Calculations on Co_Si in zinc-blende SiC (charge +1, no free-carrier scattering) with PBEsol (partly with r²SCAN force constants) + T-matrix and Boltzmann transport (remark: the same calculation in r2SCAN missed its lab check on dopants that give free carriers; the defect's scattering is probably a little low; may not be converged in the phonon mesh; from a small supercell, whose images affect the defect strongly) yield a defect concentration nd that lowers κL by 10% at room temperature of 6e+18 per cm³ and a defect concentration nd that lowers κL by 50% at room temperature of 1.1e+20 per cm³.